crystal; system; theory; result
bare p(2×2) buckled-dimer (100) surface of silicon modified by adding 10.2 chlorine atoms per square nanometer; recoil ejection of SiCl3 from the surface, 1.18 nm² cell, 0 K, one simulation of a 3.347 eV kick along the outward normal to the whole SiCl3 unit, which is anchored by 1 Si-Si bond and whose Si sits 1.03 Å below the top atom; r²SCAN molecular dynamics; "spin magnetic moment within the atom-centered spheres of the SiCl3 at 23.68 fs into the trajectory 0.00 Bohr magnetons; spin magnetic moment within the atom-centered spheres of the SiCl3 at 55.48 fs into the trajectory 0.00 Bohr magnetons; spin magnetic moment within the atom-centered spheres of the SiCl3 at 91.25 fs into the trajectory 0.00 Bohr magnetons; spin magnetic moment within the atom-centered spheres of the SiCl3 at 158.82 fs into the trajectory 0.47 Bohr magnetons"
(2×1)-reconstructed Si0.5Ge0.5(100) surface with one H bonded to each dimer atom and 2.4 HCl per nm² added afterward; recoil ejection of SiCl3 from the surface, recoil: 3.928 eV to whole SiCl3, direction: outward normal, surface attachment: 1 Si-Ge bond, depth of group's Si below highest atom: 1.08 Å, cell: 1.22 nm², temperature: 0 K, one trajectory; r²SCAN molecular dynamics; "spin magnetic moment within the atom-centered spheres of the SiCl3 at 22.79 fs into the trajectory 0.00 Bohr magnetons; spin magnetic moment within the atom-centered spheres of the SiCl3 at 46.99 fs into the trajectory 0.00 Bohr magnetons; spin magnetic moment within the atom-centered spheres of the SiCl3 at 77.79 fs into the trajectory 0.00 Bohr magnetons; spin magnetic moment within the atom-centered spheres of the SiCl3 at 119.59 fs into the trajectory 0.00 Bohr magnetons; spin magnetic moment within the atom-centered spheres of the SiCl3 at 185.59 fs into the trajectory 0.45 Bohr magnetons"